{"formula": "diamond-cubic Ge", "sg": "Fd-3m", "case": "interstitial H next to interstitial O, at the measured lattice, charge +1, atom: Ge with 1 O at 1.91 Å and 3 Ge at 2.42 to 2.44 Å, 1.9 Å from the defect", "xc": "r2SCAN ΔSCF", "remark": "such values missed their lab check; one k-point can split like atoms by about 0.3 eV; it made Ge-O's shifts about four times too small", "core-level Ge 2p binding-energy shift (relative to the perfect crystal) [eV]": 0.83}